Calculated properties

According to LDA (CP2K, unrelaxed, basis: double-ζ polarised, mesh ang: 28, transmission mesh ang: 130), a Σ19(331) grain boundary in Cu has a specific grain boundary resistance of 0.205 fΩ m².

At the LDA (CP2K, unrelaxed, basis: double-ζ polarised, mesh ang: 28, reach ang: 12, transmission mesh ang: 130) level, the second configuration of the (21-30) grain boundary in ruthenium shows a specific grain boundary resistance of 1.053 fΩ m².

At the r²SCAN (CP2K, on a learned potential's structure, mesh ang: 28, transmission mesh ang: 130) level, the second configuration of the Σ9(114) grain boundary in copper with sulfur substituted at the large-volume site shows a specific grain boundary resistance of 0.495 fΩ m².

At the r²SCAN (CP2K, on a learned potential's structure, mesh ang: 28, transmission mesh ang: 130) level, form II of the molybdenum Σ = 19 (116) grain boundary with sulfur occupying interstice 1 shows a specific grain boundary resistance of 0.956 fΩ m².

At the r²SCAN (our DFT code, on a learned potential's structure, mesh ang: 28, transmission mesh ang: 130) level, a Σ11(113) grain boundary in Cu with O at interstitial site 1 (2-fold supercell) shows a specific grain boundary resistance of 0.69 fΩ m².

According to LDA (CP2K, on a learned potential's structure), the Ru (11-22) grain boundary with C at interstitial site 1 has a specific grain boundary resistance of 0.427 fΩ m².

At the r²SCAN (CP2K, on a learned potential's structure, mesh ang: 40, transmission mesh ang: 190) level, a Σ11(113) Rh GB with C inserted interstitially at position 1 shows a specific grain boundary resistance of 0.424 fΩ m².

At the r²SCAN (CP2K, on a learned potential's structure, mesh ang: 27.5, transmission mesh ang: 130) level, a Σ = 19 (331) grain boundary in Cu with C inserted into cavity 2 shows a specific grain boundary resistance of 0.626 fΩ m².